Simulation summary

*CH$_2$CCH$_2$ → *CH$_2$CCH + *H on the Hf/N-terminated HfN(100) facet
functional: harmonic transition-state theory on optB88-vdW//rev-vdW-DF2
remark: the same calculation in rev-vdW-DF2 missed its lab check on barriers
log₁₀ of the forward rate constant k$_f$ (s⁻¹) at 200 °C: 2.8
log₁₀ of the forward rate constant k$_f$ (s⁻¹) at 300 °C: 4.7
log₁₀ of the forward rate constant k$_f$ (s⁻¹) at 400 °C: 6.0
log₁₀(k_−1/s⁻¹), reverse step, per site with θ = 1 for each reacting adsorbate, T = 300 °C: 3.8
log10 of the reaction probability per incident gas molecule at 300 °C: 0.0

bare wurtzite ZnO(10-10), ordered monolayer of the amine C6H7N (R-NH2 → RNH2*, R = phenyl), 2.39 molecules per nm², 2 per cell
functional: rev-vdW-DF2
remark: this kind of calculation missed its lab check; such changes were mostly too negative
work function change upon coating (vacuum level shift, no band bending): -1.56 eV

α-AlF3(01-12) at its sixfold site, top Al atom (originally bonded to 6 F) carrying 3 CH3 (the surface has 3 F fewer), 1.92 nm² cell
functional: r2SCAN+rVV10
Bader atomic charge of Al: 2.44 e
total net charge on the ligands (Bader): -2.20 e
displacement of the Al atom away from the surface: 1.72 Å
shortest Al–surface bond length: 1.81 Å
number of bonds still linking the Al atom to the surface: 1

2×1-reconstructed Si(001) with all other surface sites terminated by H, reaction Ge2H5* + H* → GeH2* + GeH4(g) (elimination from an adsorbed fragment; the group's GeH3 leaves with the other site's H, and its Ge atom bonds to that site) at the two atoms of one dimer (Ge-Ge2H5 and Ge-H), 2.36 nm² cell
functional: HSE06-D3(BJ)//r2SCAN+rVV10 with a CCSD(T) cluster correction
remark: not checked against measurements; other bonds change too
E(separated products) − E(initial state): 1.68 eV
reaction energy to the adsorbed products, before desorption: 1.39 eV
desorption energy of the gaseous byproduct: 0.30 eV

pristine GaN(10-10), C atom (bonded to 3 H and C; one of 2 alike) of intact adsorbed acetylacetone (enol), coverage 1.01 per nm²
functional: PBEsol ΔSCF on r2SCAN+rVV10 geometries
remark: its lab check passed, but had no case like this; at best metastable, as a reacted form is lower
C 1s BE (vs. E$_{vac}$ of the adsorbate-free surface, one-point calibration to experiment): 289.54 eV

*N$_2$H$_4$ → *NH$_2$NH + *H on CO*-precovered Ir(111), 7.8 CO* nm⁻², 1.03 nm² cell
functional: harmonic transition-state theory on optB88-vdW//rev-vdW-DF2
remark: the same calculation in rev-vdW-DF2 missed its lab check on clean surfaces' barriers; the layer rearranges into a higher form than its reference, and a lower one may exist
log₁₀ of the forward rate constant k$_f$ (s⁻¹) at 200 °C: 6.1
log₁₀ of the forward rate constant k$_f$ (s⁻¹) at 300 °C: 7.4
log₁₀ of the forward rate constant k$_f$ (s⁻¹) at 400 °C: 8.2
log₁₀(k_−1/s⁻¹), reverse step, per site with θ = 1 for each reacting adsorbate, T = 300 °C: 5.8

α-cristobalite SiO$_2$(101) with a single-silanol density of 4.9 nm⁻², band of the symmetric C-H stretch of CH3 bonded to O (3 modes per cell) at the reacting site before the step O-Hf(OMe)3* + H2S → O-Hf(OMe)2(SH)* + MeOH (earlier: Hf(OMe)4 monomer binds at O-H and loses OMe as MeOH), 1.6 nm² cell
functional: GGA-PBEsol
remark: not checked against measurements
IR intensity per cell from the dynamic dipole normal to the surface: 100 km/mol

reactant complex of the protolysis reaction Ti(CH$_3$CH(CH$_3$)O)4 + N$_2$H$_4$ → Ti(CH$_3$CH(CH$_3$)O)3(NH$_2$NH) + CH$_3$CH(CH$_3$)OH in the gas phase, singlet
functional: ωB97X-D3(BJ)
entropy change from the isolated reactants at 298 K and 1 bar: -169.6 J/(mol K)
sum of Hirshfeld charges on the atoms of the first reactant: -0.18 e

Fe_4 cluster on the clean AlN(10-10) surface, unreacted with the surface
functional: r2SCAN+rVV10
remark: this method missed its lab check; the flat form isn't level
E$_{upright}$/heaped − E$_{flat}$: 0.58 eV

bare C54-TiSi2(001), Sn atom (bonded to 2 N, and to 2 Si of the surface) of intact adsorbed Sn(NMe2)4, coverage 0.64 per nm²
functional: PBEsol ΔSCF on r2SCAN+rVV10 geometries
remark: its lab check passed, but had no case like this; the thin slab distorts; the surface is metastable, as it has a lower form; partly dissociated, with a bond stretched by over 18%; its calibration, in a metal, may not carry over; at best metastable, as a reacted form is lower
Sn 3d5/2 BE (vs. E$_F$, one-point calibration to experiment): 485.64 eV

interstitial H in amorphous In-Ti oxide (In:Ti = 5:1), 155-atom sample no. 2
functional: DD-PBE0
remark: a learned potential made the glass; not checked against measurements
E$_c$ − E(+1/-1) between the ground-state sites of the two charge states (q = -1: hydride only): -0.71 eV
E$_{CBM}$ − ε(+1/-1), each charge state in its own ground-state site: -0.19 eV

baddeleyite-type hafnium dioxide, complex of a Ti-for-Hf substitution and a Lu-for-Hf substitution ($\mathrm{Ti_{Hf}}$–$\mathrm{Lu_{Hf}}$), charge +2, spin 3/2, about C1 symmetry, nucleus: Lu with 7 O at 2.14 to 2.29 Å, part of the defect, 3.89 Å from the atom with the most spin
functional: HSE06 hybrid DFT
remark: the isotropic part lacks core polarization
isotropic hyperfine constant a$_{iso}$ of lutetium-175: -13.1 MHz
anisotropic ¹⁷⁵Lu hyperfine constant b (A∥ = a + 2b): -0.38 MHz

Ge$_4$SeS$_3$ [#2], Ta-for-Ge substitution ($\mathrm{Ta_{Ge}}$), an ordered alloy, on the 2i site with 3 S neighbours at a mean 2.44 Å
functional: r2SCAN+rVV10
net atomic charge of Ta from Bader analysis, defect charge state +3: 2.08 e
net atomic charge of Ta from Bader analysis, defect charge state +2: 1.83 e
net atomic charge of Ta from Bader analysis, defect charge state +1: 1.66 e
net atomic charge of Ta from Bader analysis, defect charge state -2: 1.40 e

amorphous hydrogenated carbon (a-C:H) containing 36 at.% hydrogen (C$_{96}$H$_{54}$ model), reaction C=C + HBr → C(Br)-CH of one molecule with one C=C bond, at one 1.32 Å bond picked as typical, with the attacked C bonded to 3 C, and the double bond's other C to 3 C at angles of 116° and 126° to the bond, with the molecule beside it, before it reacts
functional: r2SCAN+rVV10
remark: the glass is a bond-switching model
distance from the attacked C to the double bond's other C: 1.32 Å
interatomic distance from the attacked C center to the Br of the reacting molecule: 4.01 Å
interatomic distance between the reacting molecule's Br and the migrating H: 1.48 Å
distance from the double bond's other C to the transferred H: 2.75 Å

bare bixbyite In2O3(111), reacted SiH2I2 (split into H2ISi (on O) and I (on In)), coverage 0.56 per nm²
functional: r2SCAN on r2SCAN+rVV10 geometries
remark: other products may be lower
vacuum level (VL) shift due to the adsorbate, referenced to the adsorbate-free surface: -0.14 eV

rutile TiO2 with 1 In for Ti and 1 P for Ti in 16 formula units, lowest arrangement found, stress-free, space group Cm, the ideal rutile cell's axes a ≤ b
functional: GGA-PBEsol
remark: not checked against measurements; undoped rutile TiO2 comes out much too soft; includes local shifts around the defects
mean Ti polar displacement ⟨u$_a$⟩: 0.034 Å
b component of the average Ti polar displacement: 0.034 Å
average polar displacement of Ti along c: 0.020 Å

one Cl atom replacing one O atom in amorphous In-Ga oxide (In:Ga atomic ratio 1:2), at an O site originally bonded to Ga at 1.82 Å, In at 2.10 Å, In at 2.21 Å
functional: r2SCAN meta-GGA
remark: a learned potential made the glass; not checked against measurements; one site in one model
Fermi level, counted upwards from the conduction band minimum, at which the ion takes two electrons and parts into a neutral O vacancy and a distant ion (charge +1): 0.92 eV

molybdenum disilicide [#139], vacancy-mediated vanadium diffusion, on Mo's site, paired with a vacancy of Mo
functional: r2SCAN meta-GGA
remark: not checked against measurements; may not be converged with the cell's size
vacancy–solute binding energy, positive for attraction: 0.00 eV

cleavage of SiHCl$_3$* into SiHCl$_2$* and Cl* on CoSi(100) with Co/Si termination and 1.9 preadsorbed Cp per nm², 1.56 nm² cell
functional: r2SCAN+rVV10//rev-vdW-DF2
remark: the same calculation in rev-vdW-DF2 missed its lab check on clean surfaces' barriers; DFT didn't follow the whole path; the slab's lower magnetic state isn't used; it binds differently on the clean surface; the clean surface's cell may differ in width
change in transition-state energy from the clean surface, with both energies relative to the gas: 0.80 eV

zinc-blende ZnS [#216], complex of a vacancy on the S sublattice and an Al-for-Zn substitution ($\mathrm{V_{S}}$–$\mathrm{Al_{Zn}}$), charge -1, atom: S with 1 Al at 2.32 Å and 3 Zn at 2.33 to 2.38 Å, 2.3 Å from the defect
functional: r2SCAN ΔSCF
remark: such values missed their lab check, which had only other elements
S 2p BE shift vs. pristine crystal: -0.23 eV
initial-state S 2p binding-energy shift with respect to the pristine crystal: -0.20 eV
final-state contribution to the S 2p core-level shift relative to the perfect crystal: -0.03 eV

initially bare ZrN(100) after replacing 1.2 N per nm² with O, 0.84 nm² cell
functional: r2SCAN+rVV10
Q$_{Bader}$ (mean, before modification) of surface Zr that ends up bonded to 1 added O: 1.98 e
mean atoms-in-molecules (AIM) Bader charge after the modification for surface Zr having 1 added O in its coordination shell: 1.96 e
mean d(Zr–N) of intact back bonds, pre-modification, surface Zr receiving 1 added O: 2.268 Å
mean Zr–N back-bond length after modification, intact back bonds of surface Zr bonded to 1 added O: 2.240 Å

O vacancy holding one H in amorphous In-Y oxide (In:Y = 5:1), 5 sampled sites that can trap electrons, Fermi level at the conduction band minimum
functional: HSE06 (relaxed in HSE06)
remark: a learned potential made the glass; not checked against measurements
sites stable in the +1 charge state, as a share of all sites: 100 %

the second intermediate in the aqueous cleavage of the Si-O bond of SiF3-OSi(OH)3 (a cluster model of SiO2) by HF, 2 further explicit waters, etchant at 1 mol/L, associative path; at this point: adduct
functional: B3LYP-D4/C-PCM
Si–O_LG distance (LG: leaving group): 1.908 Å

Zr(CH3)2Cp2 adsorbed on Al-terminated D023-ZrAl3(110)
functional: r2SCAN+rVV10//rev-vdW-DF2
remark: the same calculation in rev-vdW-DF2 missed its lab check on binding energies
adsorption free energy in the harmonic approximation at 200 °C and 10 Pa: 0.58 eV
adsorption free energy in the harmonic approximation at 300 °C and 10 Pa: 0.87 eV
adsorption free energy in the harmonic approximation at 400 °C and 10 Pa: 1.15 eV